{"compound": "HfZrMo₄ intermetallic", "space_group": "F4̄3m", "system": "at a pressure of 5 GPa", "method": "PBE", "density of states within about 0.2 eV of the Fermi energy [states/eV per atom]": 0.545}
{"compound": "Ge2SiC", "space_group": "P3m1", "system": "at 0.5 GPa", "method": "revPBE", "density of states within about 0.2 eV of the Fermi energy [states/eV per atom]": 0.417, "mean Fermi velocity ⟨v_F⟩ [10⁵ m/s]": 6.314}
{"compound": "MnPdNi₂ intermetallic", "space_group": "R3m", "method": "LDA", "remark": "not the ground state", "density of states within about 0.2 eV of the Fermi energy [states/eV per atom]": 1.577, "mean Fermi velocity ⟨v_F⟩ [10⁵ m/s]": 2.433, "spin polarization ratio near the Fermi energy [%]": -6.59, "maximum local spin moment [μ_B]": 0.317}
{"compound": "CaPb3", "space_group": "Pm-3m", "system": "on the lattice of LaPb3", "method": "LDA", "remark": "doubtful", "density of states within about 0.2 eV of the Fermi energy [states/eV per atom]": 0.344, "mean Fermi velocity ⟨v_F⟩ [10⁵ m/s]": 5.617}
{"compound": "Nb₂SSe₃", "system": "2D sheet", "method": "r2SCAN", "density of states within about 0.2 eV of the Fermi energy [states/eV per atom]": 0.727}
{"compound": "SnSeTe", "system": "2D sheet", "method": "r2SCAN", "density of states within about 0.2 eV of the Fermi energy [states/eV per atom]": 0.696}
{"compound": "WMo3N4", "space_group": "P2/m", "system": "+1.2% biaxial strain in the (010) plane", "method": "PBEsol", "density of states within about 0.2 eV of the Fermi energy [states/eV per atom]": 0.470, "ΔE vs. the undeformed cell [meV per atom]": 6.959, "average in-plane normal stress (+ tensile, − compressive) [GPa]": 9.108}
{"compound": "RhCuAl₂ intermetallic", "space_group": "P4/mmm", "system": "+2% isotropic strain within the (001) plane", "method": "PBEsol", "density of states within about 0.2 eV of the Fermi energy [states/eV per atom]": 0.354, "mean Fermi velocity ⟨v_F⟩ [10⁵ m/s]": 6.175, "ΔE vs. the undeformed cell [meV per atom]": 5.798, "average in-plane normal stress (+ tensile, − compressive) [GPa]": 3.373}